{"formula": "rhodochrosite (manganese carbonate)", "sg": "R-3c, no. 167", "xc": "vdW-DF2", "μ_spin(Mn) [μB]": 4.22, "experiment": "ordered moment 5 μB (calcite, for Mn)"}